When the NH$_3$-assisted hydrolysis of the Si–Si bond in the silicon cluster model SiHF$_2$-SiH$_3$ in aqueous solution (1 M etchant, 3 more waters treated explicitly, associative channel) is calculated with PBE0-D3(BJ)/SMD//B3LYP-D4 (remark: this method missed its lab check), the product-complex free energy at 25 °C, referenced to the free reactants is -120.4 kJ mol⁻¹.
When Si on As's site next to interstitial H in cubic BAs [F-43m] (charge 0, Cs symmetry, local vibrational mode: the 4th highest of 9) is calculated with r²SCAN, the harmonic vibrational frequency shift on substituting ³⁰Si for the defect's ²⁸Si is -4.3 cm⁻¹.
We ran HISS on O vacancy with added H near the amorphous SiO$_2$/amorphous InGaZnO$_4$ interface (in the amorphous InGaZnO$_4$, 3.1 Å away from interface 2) (remark: one site in one model; a metastable level in HSE06; the passivant doesn't stay bonded at the defect; its depth differs with its charge; the same calculation in HSE06 missed its lab check) and found that its thermodynamic transition level ε(+2/+1) relative to the valence band maximum of amorphous InGaZnO$_4$ is 2.35 eV.
When the aqueous equilibrium [Hf(C6H4O2)(OH)4]²⁻ + C6H6O2 ⇌ [Hf(C6H4O2)2(OH)2]²⁻ + 2 H2O (ligand, in any protonation state: catecholate) is calculated with LC-ωPBE-D3(BJ)/SMD//B3LYP-D4 with no outer waters (remark: not checked against measurements, and ωB97M-V/SMD's mean absolute error on binding constants is 9.3 log units), the log K$_{eq}$ at 25 °C is 9.8.
When Mo substituting for Ga in wurtzite GaN [P6$_3$mc] (charge +1, spin 1, about C3v symmetry, nucleus: Ga with 4 N at 1.93 to 1.98 Å, 3.24 Å from the atom with the most spin, mean of 6 alike) is calculated with PBEsol on HSE06 geometries, the ⁶⁹Ga quadrupolar coupling constant C$_Q$ is 13.4 MHz and the N↑ − N↓ in the atom's Voronoi cell is 0.014 electrons.
We ran RPBE//rev-vdW-DF2 on the reaction SiHCl3* → SiCl3* + H* on Si-terminated IrSi(011) (axes b < a < c) precovered with 3.8 PF3 per nm² (simulation cell of 1.57 nm² in the surface plane) and found that its saddle-point energy with respect to the gaseous reactant is 1.57 eV and its transition-state destabilisation relative to the clean surface, both energies referenced to the gas (positive = less stable) is 1.17 eV.
When the cleavage of the Si–Si bond in the Si cluster model SiH$_2$(SiH$_3$)-SiH$_3$ by aqueous HF$_2$⁻ (A-type (associative) path, +1 explicit H2O, 1 M etchant) is calculated with ωB97M-V/SMD//B3LYP-D4 (remark: this method missed its lab check; with so few waters the barrier may be far off), the maximum Gibbs energy rise from the reactants or any minimum to a later transition state at 25 °C is 109.0 kJ mol⁻¹, the lg(k/s⁻¹) per bond from Eyring theory at 25 °C and c(etchant) = 1 mol/L is -6.3 and the log10 of the dilute-limit bimolecular TST rate constant per bond in M⁻¹ s⁻¹ at 25 °C is -6.3.
We ran r²SCAN+rVV10 on Ba-doped antipolar orthorhombic Pbca Hf$_{0.5}$Zr$_{0.5}$O$_2$ with 6.25% Ba on the cation sites and 3.12% charge-compensating O vacancies on the O sites (+2% biaxial strain relative to the polar phase's (001) plane, lowest-energy orientation for this phase, one Hf$_{15}$Zr$_{15}$Ba$_2$O$_{62}$ SQS cell) and found that its unit-cell volume per cation site is 34.37 Å³ and its mean of the two in-plane normal stresses (positive in tension) is 4.4 GPa.
We ran r²SCAN with a full core hole on an O atom (neighbours Ga at 1.86 Å (which has 4 O), Ga at 1.87 Å (4 O), Ga at 1.88 Å (4 O)) in non-crystalline Ga-Zn oxide of metal composition Ga:Zn = 2:1 (defect-free quenched configuration #8, spectral broadening 1 eV, measured ZnO peak used as the energy calibration standard) (remark: such values missed their lab check; a learned potential made the glass) and found that its O K-edge XANES onset energy at σ = 0.25 Mb is 533.47 eV, its O K-edge absorption centroid position in the 528–548 eV window is 538.87 eV, its O K-edge NEXAFS peak position (1st of 3) is 535.8 eV, its E$_{peak}$ (O K-edge XAS, 2nd of 3 peaks) is 537.9 eV and its O K-edge photoabsorption peak location (no. 3 of 3) is 542.4 eV.
When a Zn atom (bonded to 4 O; 3.17 Å from the defect) at an O vacancy with one H 2.9 Å away (charge -1; as H on metal; the missing O was bonded to 4 Zn; the metals nearest to the vacant site are Zn at 1.5 Å, Zn at 1.6 Å, Zn at 1.8 Å, Zn at 2.3 Å and Zn at 3.2 Å) in non-crystalline In-Zn oxide of metal composition In:Zn = 1:2 is calculated with HSE06 on r²SCAN geometries (remark: such values missed their lab check; a learned potential made the glass; it may ionize in a larger cell; metals trap two of the electrons, and in HSE06 such forms are almost never as stable as charge +1), the electric quadrupole interaction constant C_Q(⁶⁷Zn) is 16.0 MHz.
When a V_As carrying 2 extra H atoms near the Al$_2$O$_3$ interface with cation-terminated In$_{0.5}$Ga$_{0.5}$As(001) (d = 2.0 Å into In$_{0.5}$Ga$_{0.5}$As, measured from interface 1 (Al$_2$O$_3$ on the upper, cation-terminated (001) face of In$_{0.5}$Ga$_{0.5}$As)) is calculated with HSE (remark: one site in one model; one charge is only metastable; includes a wider rearrangement of the stack; this method missed its lab check), the energy of the +1/0 transition level relative to the valence-band edge of In$_{0.5}$Ga$_{0.5}$As is 0.86 eV, the energy of the +1/-1 transition level relative to the valence-band edge of In$_{0.5}$Ga$_{0.5}$As is 0.69 eV and the energy of the 0/-1 transition level relative to the valence-band edge of In$_{0.5}$Ga$_{0.5}$As is 0.53 eV.
When an ordered monolayer of the aminosilane C10H16F9NSi (O-H* + R-SiMe2(NMe2) → O-SiMe2R* + HNMe2, R = 1H,1H,2H,2H-perfluorohexyl) on (0001) face of 4H-SiC fully covered with OH, one on each surface Si atom (coverage 2.44 molecules nm⁻², 1 per surface cell) is calculated with rev-vdW-DF2 (remark: on the hexagonally stacked one of this polytype's two terraces), the number of gauche dihedrals in the tail chains is 0 per cell, the avg. no. of bonds to substrate is 1 per molecule and the Si(molecule)–O(surface) bond length is 1.68 angstrom.
We ran r²SCAN on amorphous La$_2$O$_3$ with one added Ag atom (charge 0 e, most stable site in each amorphous cell, cell-averaged) (remark: not checked against measurements; a learned potential made the glass; the glass settled further in some cells) and found that its solution energy referenced to bulk Ag is 1.74 eV and its solution energy relative to a free Ag atom is -1.13 eV.
We ran optB88-vdW on rev-vdW-DF2 geometries on an ordered monolayer of the phosphonic acid C11H25O3P (R-PO(OH)2 → RPO3H* + ½ H2, R = undecyl) on clean Rh(111) (coverage 4.02 molecules nm⁻², 1 per surface cell) (remark: not checked against measurements) and found that its per-molecule reaction energy ΔE$_r$ (from the uncoated surface and gaseous reactant, ΔE$_r$ < 0 favorable) is -2.82 eV.
When Ir substituting for Al in cubic ordered Ga$_{0.25}$Al$_{0.75}$P [P$\bar{4}$3m] (ordered alloy, elemental reference states for all atomic chemical potentials) is calculated with rev-vdW-DF2 with HSE06 band edges (remark: not checked against measurements), the E$_{form}$ (E$_F$ at midgap) is 2.61 eV and the defect charge state q (E$_F$ at midgap) is 0.00 e.
When Se on N's site in wurtzite AlN [P63mc] (charge 0, spin 1/2, about Cs symmetry, nucleus: Al with 4 N at 1.86 to 1.90 Å, 4.96 Å from the atom with the most spin, mean of 2 alike) is calculated with PBEsol on HSE06 geometries (remark: the isotropic part lacks core polarization), the isotropic ²⁷Al HFCC is 47.4 MHz and the axial part b of the aluminum-27 hyperfine interaction (A∥ = A$_{iso}$ + 2b) is 1.16 MHz.
We ran HSE06 ΔSCF on r²SCAN+rVV10 geometries on a surface Hf atom (bonded to 5 O, and to O of the adsorbate; 1.1 Å below the adsorbate-free surface's top heavy atom) beside intact adsorbed EtCOOH on clean m-HfO$_2$($\bar{1}$11) (at a coverage of 0.76/nm²) (remark: its lab check passed, but had no case like this; at best metastable, as a reacted form is lower; a bond of the surface opens; less sure for a transition metal in a compound) and found that its Hf 4f7/2 CLS relative to the substrate component is -0.08 eV.
When B on Si's site next to Zr on Si's site in α-quartz SiO2 [P3221] (charge 0, spin 1/2, about C1 symmetry, nucleus: Si with 4 O at 1.60 to 1.61 Å, 4.3 Å from the atom with the most spin) is calculated with HSE (remark: the isotropic part lacks core polarization), the ²⁹Si principal hyperfine coupling constant (smallest in magnitude) is -0.87 MHz, the intermediate-magnitude principal value of the ²⁹Si hyperfine tensor is -1.17 MHz and the ²⁹Si HF tensor principal value A$_{ii}$ (largest in magnitude) is -1.66 MHz.
We ran binary-encounter-Bethe (BEB) theory on G0W0 levels//ωB97X-D3(BJ) on gaseous Mg(SiMe3)Cl (name: chloro(trimethylsilyl)magnesium) (remark: not checked against measurements) and found that its electron energy at which the ionization cross section peaks is 63 eV.
We ran r²SCAN+rVV10 on I/W(110) with 4.7 I atoms nm⁻² adsorbed on the originally clean surface (lateral cell area of 0.85 nm²) (remark: from a provisional projection) and found that its mean I-W ICOHP for added I bonded to 3 W is -1.89 eV and its average covalent bond order ICOBI between I and W for newly added I bonded to 3 W is 0.34.
We ran optB88-vdW//rev-vdW-DF2 on the reaction Ir(CH2CHCHCH2)(Cp)* + O* → Ir(CH2CHCCH2)(Cp)* + OH* on Ir(111) precovered with 7.4 O per nm² (simulation cell of 1.61 nm² in the surface plane) (remark: the same calculation in rev-vdW-DF2 missed its lab check on clean surfaces' barriers; the barrier may be too high, as the path starts above the reactants' lowest state; a lower path, on which other bonds change too, may exist) and found that its ΔE‡ from the separately adsorbed reactants is 1.63 eV.
We ran ωB97X-D3(BJ) on the gas-phase reaction Ir(CH$_3$O)$_2$F$_4$ + CH$_3$OH → Ir(CH$_3$O)$_3$F$_3$ + HF and found that its ΔS$_r$(T = 298 K, P = 1 bar) is -19.1 J/(mol K) and its ΔZPE of reaction is -3.8 kJ mol⁻¹.
We ran r²SCAN with a full core hole on an O atom (neighbours Ga at 1.90 Å (which has 4 O), Zn at 1.96 Å (5 O), In at 2.07 Å (4 O); 2.66 Å from the defect) at an O vacancy (charge 0; the missing O was bonded to 4 In; nearest metals In at 2.0 Å, In at 2.1 Å, In at 2.5 Å, In at 2.5 Å and Ga at 3.5 Å) in reduced-density amorphous InGaZnO$_4$ (ρ = 5.53 g cm⁻³) (spectrum broadened by 1 eV, photon energies calibrated using the experimental ZnO peak) (remark: such values missed their lab check; a learned potential made the glass) and found that its O K-edge XANES onset energy at σ = 0.25 Mb is 531.47 eV, its O K-edge absorption centroid position in the 528–548 eV window is 538.33 eV, its O K-edge NEXAFS peak position (1st of 3) is 534.8 eV, its E$_{peak}$ (O K-edge XAS, 2nd of 3 peaks) is 537.2 eV and its O K-edge photoabsorption peak location (no. 3 of 3) is 546.4 eV.
When the ligand transfer O* + NbCl5 → O-NbCl4* + Cl*, which hands Cl to a top Mg atom (originally bonded to 5 O) on clean MgO(100) (lateral cell area of 1.41 nm²) is calculated with r²SCAN+rVV10 (remark: the ligand ends on another atom), the zero-point energy correction to the reaction energy, from separated reactants to product is 0.03 eV.
We ran r²SCAN+rVV10 on a vacuum-separated Hf$_{0.5}$Zr$_{0.5}$O$_2$ (001) slab containing 6 cation layers and constructed from the monoclinic structure (space group P21/c) (Hf and Zr in alternate planes, 2×1 cell, bare, doped with 1 Si for Hf per 53 Å² cell, dopants in the outermost cation layer at the face with the lower vacuum level before doping) (remark: not checked against measurements; includes a lasting rearrangement of the host; the k-mesh can miss a band edge) and found that its IP (face with the higher vacuum level prior to doping) is 7.46 eV, its IE on the side of the slab with the lower vacuum level before doping is 7.77 eV, its E$_A$ at the face with the higher vacuum level prior to doping is 3.71 eV, its E$_A$ at the face with the lower vacuum level prior to doping is 4.02 eV and its calculated E$_g$ (counting any surface states) is 3.75 eV.
We ran transition-state theory on RPBE with r²SCAN+rVV10's prefactor on a single Ti adatom at a close-packed step on the Ag(100) surface (remark: the same calculation in r2SCAN+rVV10 missed its lab check on barriers; the adatom is metastable, as it's lower once it enters or rearranges the surface) and found that its periphery-diffusion hopping rate per path along the foot of the step at 25 °C is 2e+07 s⁻¹, its periphery-diffusion hopping rate per path along the foot of the step at 100 °C is 2.2e+08 s⁻¹, its periphery-diffusion hopping rate per path along the foot of the step at 250 °C is 3.4e+09 s⁻¹ and its periphery-diffusion hopping rate per path along the foot of the step at 400 °C is 1.6e+10 s⁻¹.
When an isolated slab with 8 metal-atom layers built from bulk P42/nmc Hf$_{0.5}$Zr$_{0.5}$O$_2$ in the (112) orientation (indexing cell: 3.6 × 3.6 × 5.2 Å, cation order: alternating Hf/Zr planes, HCl coverage: 1 per 37 Å² cell on each face) is calculated with r²SCAN on r²SCAN+rVV10 geometries (remark: not checked against measurements; it may have no barrier to the lower form; only metastable), the surface energy γ (mean of both faces, relative to the crystal and free HCl at 0 K) is 0.59 J/m² and the energy with respect to the bulk monoclinic (P21/c) phase and isolated HCl at 0 K is 283.0 meV per cation.
We ran LDA on ZrO$_2$:(Sc,Mo) in the polar Pca2₁ phase, on 12.5% and 6.25% of cation sites respectively (0 GPa, Zr$_{26}$Sc$_4$Mo$_2$O$_{64}$ quasirandom supercell, single configuration) (remark: not checked against measurements) and found that its tr(ε$_∞$)/3 is 5.73.
When Ta_Al at the NiAl(110)//Ru(0001) CSL interface (interfacial solute density of one atom per 0.93 nm², 8:15 surface cells in coincidence at 30°, ruthenium layer strained by -0.2% and -2.2%) is calculated with RPBE (remark: not checked against measurements; an idealized interface, with no sites tried inside the Ru), the E$_{seg}$ at the most stable segregation site, relative to a substitutional site in bulk NiAl (negative if bound) is -0.49 eV.
When Au on Si's site next to Se on Si's site in diamond cubic Si [Fd-3m] (in its lowest form at each charge) is calculated with HSE, the ε(0/-1) − E$_{VBM}$ at ΔV/V = -1.5% (hydrostatic) is 0.977 eV, the ε(0/-1) − E$_{VBM}$ at ΔV/V = +1.5% (hydrostatic) is 0.985 eV, the CTL (0/-1) from the valence band edge at -1% strain, [110] uniaxial loading, most favourable orientation is 0.958 eV and the CTL (0/-1) from the valence band edge at +1% strain, [110] uniaxial loading, most favourable orientation is 0.981 eV.
When Zr substituting for Sn in rutile SnO$_2$ [P4$_2$/mnm] (lowest-energy configuration for each charge state) is calculated with r²SCAN (remark: not checked against measurements), the lowest principal elastic dipole moment at charge 0 (positive sign: defect expands the lattice) is 2.3 eV, the middle principal value of the elastic dipole tensor P$_{ij}$ at q = 0 (positive = expands the crystal) is 4.1 eV and the maximum eigenvalue of the elastic dipole tensor P$_{ij}$ for q = 0 (positive = expansive) is 4.1 eV.
We ran PBEsol on HSE06 geometries on Ga substituting for P in cubic InP [F$\bar{4}$3m] (charge -1, spin 1/2, about C1 symmetry, nucleus: In with 1 Ga at 2.55 Å and 3 P at 2.57 to 2.62 Å, 2.55 Å from the atom with the most spin) (remark: the isotropic part lacks core polarization) and found that its Fermi contact hyperfine parameter a of ¹¹⁵In is 190 MHz and its anisotropic ¹¹⁵In hyperfine interaction constant b (A∥ = a + 2b) is 20.5 MHz.